{"formula": "reaction Ta(N(CH3)2)5* → Ta(N(CH3)2)4* + N(CH3)2* on N-terminated ε-TaN(10-11)", "xc": "rev-vdW-DF2", "remark": "this method missed its lab check; no saddle, as the path falls straight to the products", "peak energy of the proposed reaction pathway with respect to the adsorbed reactant [eV]": 0.03, "barrier along the proposed path, relative to the gas-phase reactant [eV]": -2.62}
{"formula": "reaction Ti(N(CH3)2)(Cp)* → Ti(Cp)* + N(CH3)2* on Si-terminated C49-TiSi2(021) (axes a < c < b)", "xc": "rev-vdW-DF2", "remark": "this method missed its lab check; no saddle was found on the path", "peak energy of the proposed reaction pathway with respect to the adsorbed reactant [eV]": 0.20}